Simulation summary

Compound	Case	Method	Bader charge of O (ground state) [e]	Bader charge of O (with the core hole, counting its charge) [e]	Adsorbate's gain of Bader electrons with the core hole (which overstates the charge transfer)
clean W(110)	O atom (bonded to C, and to 2 W of the surface) of intact adsorbed EtCOOH, surface coverage 0.88 nm⁻²	r2SCAN on r2SCAN+rVV10 geometries	-1.16	-0.76	0.58